Simulation summary

- amorphous indium-zinc oxide (2:1 In:Zn), O atom (bonded to 4 In; 3.49 Å from the defect) at an O vacancy holding two H (charge +2; as one H on metal and a hydroxyl; the missing O was bonded to 4 In; nearest metals In at 2.1 Å, In at 2.2 Å, In at 2.7 Å, In at 3.1 Å and In at 3.5 Å): r2SCAN meta-GGA (remark: not checked against measurements; a learned potential made the glass; without the cell's charged background, about 0.2 eV higher per unit of positive charge; with the core hole its sign may differ) O 1s XPS binding energy shift (initial-state approximation) referenced to the mean of all O sites in the defect-free film -0.02 eV, O 1s binding energy shift in the initial-state approximation, relative to the same atom without the defect 0.25 eV
- amorphous oxide with a metal composition of In:Ga:Zn = 2:1:2, O atom (bonded to 1 In, 1 Ga and 2 Zn; 3.63 Å from the defect) at an O vacancy (charge +2; the missing O was bonded to 1 Ga and 3 Zn; nearest metals Ga at 1.8 Å, Zn at 2.0 Å, Zn at 2.2 Å, Zn at 2.7 Å and In at 3.6 Å): r2SCAN meta-GGA (remark: not checked against measurements; a learned potential made the glass; without the cell's charged background, about 0.2 eV higher per unit of positive charge; with the core hole its sign may differ) O 1s XPS binding energy shift (initial-state approximation) referenced to the mean of all O sites in the defect-free film 0.16 eV, O 1s binding energy shift in the initial-state approximation, relative to the same atom without the defect 0.12 eV